PET-OMat-S (machine-learned potential) gives a neutral missing Br atom (V_Br) in vacancy-ordered double perovskite cesium hexabromostannate(IV) (Fm3̄m, cubic) (relative to the pure elements, supercell of 36 atoms) a defect formation enthalpy ΔH_f of 1.31 eV.
SevenNet-0 (machine-learned potential) gives neutral interstitial O (Oᵢ) in Sc₂InAlO₆ (R3, rhombohedral) (relative to the pure elements, supercell of 40 atoms) a defect formation enthalpy ΔH_f of 1.94 eV.
r2SCAN+D3(BJ) predicts that the neutral F interstitial (Fᵢ) in ordered Ge₀.₅Si₀.₅O₂ (C2, monoclinic) (relative to the pure elements, supercell of 36 atoms) (remark: doubtful: it includes the strain energy of another functional's geometry) has a defect formation enthalpy ΔH_f of 0.03 eV.
PBE predicts that a neutral missing Si atom (V_Si) (site 4 of 4) in TiTaSi₄ (Amm2, orthorhombic) (relative to the pure elements, supercell of 30 atoms) (remark: doubtful: it includes the strain energy of another functional's geometry) has a defect formation enthalpy ΔH_f of 0.14 eV.
PBE predicts that a neutral H interstitial in GaAl2N3 (Immm) (30-atom cell, from the pure elements) has a defect formation enthalpy ΔH_f of 3.46 eV.
MACE-MPA-0 (machine-learned potential) gives a neutral missing Si atom (V_Si) (site 3 of 3) in ordered Ge₀.₇₅Si₀.₂₅ (Cm, monoclinic) (36-atom supercell, Si-rich conditions) a defect formation enthalpy ΔH_f of 2.11 eV.
PET-OMat-S (machine-learned potential) predicts that a neutral missing Zn atom (V_Zn) in Mg₆Zn₂BN (P4/mmm, tetragonal) (relative to the pure elements, supercell of 40 atoms) has a defect formation enthalpy ΔH_f of 0.47 eV.
PBEsol predicts that a neutral S antisite on the C site (S_C) in Ga₂CS (Cm, monoclinic) (+3.6% biaxial epitaxial strain on (101̄0) (ordered-phase indexing), 32-atom simulation cell, elemental phases as reference) has a defect formation enthalpy ΔH_f of -0.98 eV.
PET-OMat-S (machine-learned potential) predicts that a neutral Co antisite on the Mo site (Co_Mo) in TaMoCo₄ (F4̄3m, cubic) (relative to the pure elements, supercell of 24 atoms) has a defect formation enthalpy ΔH_f of 0.36 eV.
r²SCAN gives the neutral He interstitial (Heᵢ) in NaLiTa₂O₆ (R3, rhombohedral) (relative to the pure elements, supercell of 40 atoms) a defect formation enthalpy ΔH_f of 1.06 eV.
PBE+D3 predicts that a neutral Li antisite on the In site (Li_In) (next to 4 Ag, 3 In and 7 Li) in Li₂AgIn₂ (R3m, rhombohedral) (relative to the pure elements, supercell of 35 atoms) (remark: doubtful: it includes the strain energy of another functional's geometry) has a defect formation enthalpy ΔH_f of -0.33 eV.
MACE-MPA-0 (machine-learned potential) gives a neutral missing Sc atom (V_Sc) in Sc₂MgO₄ (Fd3̄m, cubic) (relative to the pure elements, supercell of 28 atoms) a defect formation enthalpy ΔH_f of 12.69 eV.
PBE gives the neutral O interstitial (Oᵢ) in Ge₃Si₂C₃ (P3m1, trigonal) (relative to the pure elements, supercell of 32 atoms) a defect formation enthalpy ΔH_f of -1.46 eV.
r2SCAN+rVV10 gives a neutral missing Y atom (V_Y) in C14 Mg₂Y (P6₃/mmc, hexagonal) (36-atom supercell, Y-rich conditions) (remark: doubtful: it includes the strain energy of another functional's geometry) a defect formation enthalpy ΔH_f of 2.04 eV.
PBEsol gives a neutral missing P atom (V_P) in NbPS (Immm, orthorhombic) (relative to the pure elements, supercell of 30 atoms) (remark: doubtful: it includes the strain energy of another functional's geometry) a defect formation enthalpy ΔH_f of 1.77 eV.
PBEsol predicts that a neutral Si vacancy (next to 3 Ge, 3 Nb, 2 Si and 2 W) in NbWGeSi3 (Amm2) (36-atom cell, from the pure elements) has a defect formation enthalpy ΔH_f of 3.04 eV.
revPBE gives a neutral Hf antisite on the Si site (Hf_Si) in HfSiC₂ (R3m, rhombohedral) (+2.25% biaxial epitaxial strain on (0001) (ordered-phase indexing), 28-atom simulation cell, elemental phases as reference) (remark: doubtful: it includes the strain energy of another functional's geometry) a defect formation enthalpy ΔH_f of -1.01 eV.
SevenNet-l3i5 (machine-learned potential) gives neutral interstitial Zn (Znᵢ) in ordered Mg₀.₂₅Zn₀.₇₅O (P3m1, trigonal) (relative to the pure elements, supercell of 32 atoms) a defect formation enthalpy ΔH_f of 3.40 eV.
PET-OMat-S (machine-learned potential) predicts that a neutral missing Y atom (V_Y) in rock-salt yttrium monosulphide (Fm3̄m, cubic) (32-atom supercell, Y-rich conditions) has a defect formation enthalpy ΔH_f of 1.13 eV.
PBEsol gives a neutral H interstitial in Na5Cl4Br (R-3m) (30-atom cell, from the pure elements) a defect formation enthalpy ΔH_f of 2.34 eV.
PET-MAD-S 1.6 (machine-learned potential) predicts that a neutral Ti interstitial in Ti3Ag (P63/mmc) (24-atom cell, Ag-rich) has a defect formation enthalpy ΔH_f of 0.35 eV.
PBE predicts that a neutral missing Si atom (V_Si) (next to 3 Si) in ordered Sn₀.₁₂₅Si₀.₈₇₅ (R3, rhombohedral) (32-atom supercell, Si-rich conditions) (remark: doubtful: it includes the strain energy of another functional's geometry) has a defect formation enthalpy ΔH_f of 0.70 eV.
MACE-MPA-0 (machine-learned potential) predicts that a neutral missing O atom (V_O) (next to 2 Ti) in Pb₂ZrTiO₆ (lead zirconate titanate 50/50) (Pm, monoclinic) (relative to the pure elements, supercell of 30 atoms) (remark: doubtful: it relaxed to a cell whose proportions differ from the given one's by over 8%) has a defect formation enthalpy ΔH_f of 4.64 eV.
revPBE predicts that a neutral missing Mg atom (V_Mg) in rutile-type magnesium difluoride (biaxially strained by +1.5% in the (001) plane, supercell of 24 atoms, fluorine-rich) (remark: doubtful: it includes the strain energy of another functional's geometry) has a defect formation enthalpy ΔH_f of 2.17 eV.